Calculated properties

Si(110), with one H on each top Si atom versus amorphous HfO2 with 6.7 OH per nm², initial uptake of MoO2Cl2 after the inhibitor (dimethylamino)trimethylsilane (100 Pa; a layer with a one-molecule gap in each cell wherever it stays), precursor at 10 Pa by transition-state theory on optB88-vdW//r2SCAN+rVV10 (no better than guessing on published processes) (remark: r2SCAN+rVV10 missed its lab check on sticking probabilities; first steps on ideal surfaces, not a film's selectivity; one patch of a glass that a learned potential made; the limits are for a further step that takes 1 s or no time; this approach missed its lab check on selectivity) → lower limit of log10 of the uptake rate on H-terminated Si(110) over that on HfO2 (250 °C) -10.6, upper limit of log10 of the uptake rate on H-terminated Si(110) over that on HfO2 (250 °C) -9